WC predicts that the (111) surface of Mg3Sn in Pm-3m (12.8 Å film) has a computed bandgap of 0.00 eV. LDA predicts that the neutral point defect V<sub>O</sub> (site 2 of 8) in SnGeSi<sub>6</sub>O<sub>16</sub> in C2 (24-atom cell, from the pure elements) (remark: doubtful: it includes the strain energy of another functional's geometry) has an E<sub>form</sub> of 5.45 eV. PBEsol gives the point defect S<sub>C</sub> (site 1 of 3) in Al<sub>2</sub>NbTi<sub>4</sub>C<sub>3</sub> in R3m (1 in 12) a lattice parameter a of 3.077 Å, a lattice parameter c of 48.62 Å, a doped-site bond distance d<sub>avg</sub>, averaged over the 6 nearest neighbours of 2.281 Å and a lattice volume change on a per-atom basis of 1.755 %. PBE0@PBE predicts that the (11-20) face of GaAl<sub>2</sub>As<sub>3</sub> in P3m1 (8.0 Å film) has a computed smallest direct gap of 2.737 eV. PBEsol gives the (1 0 0) face of Cu<sub>2</sub>Pt in I4/mmm (6.9 Å film) a ⟨d<sub>NN</sub>⟩ of 2.468 Å, a film thickness measured between the outermost atomic centers of 5.537 Å and a shortest interatomic distance d<sub>min</sub> of 2.379 Å. r2SCAN+SOC gives the neutral point defect H<sub>i</sub> in ordered W<sub>0.75</sub>Mo<sub>0.25</sub>Si<sub>2</sub> in C2/m (36-atom cell, from the pure elements) (remark: doubtful: it includes the strain energy of another functional's geometry) an E<sub>form</sub> of 1.57 eV. HSE06 gives strontium selenide (SrSe) in I4/mmm (under +3% of biaxial strain in the (001) plane) a computed width of the largest electronic gap close to E<sub>F</sub> of 3.089 eV and a computed energy gap between occupied and unoccupied states of 3.089 eV. When unstrained SrSe (NaCl structure, Fm-3m) is measured, the band gap is 3.81 eV (2 K, indirect, X-Gamma). PBE predicts that rhombohedral bismuth has a lattice parameter a of 4.579 Å, a lattice parameter c of 12.13 Å, a volumetric mass density of 9.450 g/cm^3, a ⟨d<sub>NN</sub>⟩ of 3.105 Å and a shortest interatomic distance d<sub>min</sub> of 3.105 Å. In the lab, it shows a = 4.55, c = 11.86 Å (trigonal) and a density of 9.8 g/cm³ (A7, 293 K).